Computed values

Task: estimate the HSE result for a neutral Sb antisite on the Ag site (Sb_Ag) in Ag2 Cs3 K1 Sb2 in Pm (cell size N_atoms = 32).
Answer: mean outward relaxation of the nearest neighbours around the defect -0.112 angstrom and maximum displacement of a host atom from its unrelaxed position 0.654 angstrom

Q: What does r²SCAN give for a neutral Ge-site vacancy (V_Ge) in Ge1 Pd7 in Fm-3m (cell size N_atoms = 32)?
A: The mean outward relaxation of the nearest neighbours around the defect is -0.004 angstrom and the maximum displacement of a host atom from its unrelaxed position is 0.008 angstrom.

Task: estimate the r²SCAN result for a neutral Ag-on-Y antisite in YScAgCu in P4mm (32-atom cell).
Answer: mean outward relaxation of the nearest neighbours around the defect -0.030 angstrom and maximum displacement of a host atom from its unrelaxed position 0.352 angstrom

Task: estimate the r²SCAN result for a neutral As-site vacancy (V_As) (site 2 of 4) in Al6 As4 P1 Sb1 in Pm (cell size N_atoms = 24).
Answer: mean outward relaxation of the nearest neighbours around the defect -0.164 angstrom and maximum displacement of a host atom from its unrelaxed position 0.633 angstrom

Q: What does r²SCAN give for a neutral Y-site vacancy (V_Y) in Sn3 Y4 in I-43d (cell size N_atoms = 28)?
A: The mean outward relaxation of the nearest neighbours around the defect is -0.055 angstrom and the maximum displacement of a host atom from its unrelaxed position is 0.341 angstrom.

Q: What does r²SCAN give for a neutral vanadium antisite on the Ge site (site 1 of 2) in Ge3 Ru1 V12 in Pmmm (cell size N_atoms = 32)?
A: The mean outward relaxation of the nearest neighbours around the defect is -0.014 angstrom and the maximum displacement of a host atom from its unrelaxed position is 0.030 angstrom.

Task: estimate the r2SCAN+D3(BJ) result for a neutral Se antisite on the Zr site (Se_Zr) in Hf2 Se2 Te4 Zr1 in P3m1 (cell size N_atoms = 36).
Answer: mean outward relaxation of the nearest neighbours around the defect 0.037 angstrom and maximum displacement of a host atom from its unrelaxed position 0.182 angstrom

Task: estimate the r²SCAN result for a neutral Sc-on-Y antisite (site 1 of 2) in Y3Sc2InN6 in P-3m1 (36-atom cell).
Answer: mean outward relaxation of the nearest neighbours around the defect -0.073 angstrom and maximum displacement of a host atom from its unrelaxed position 0.083 angstrom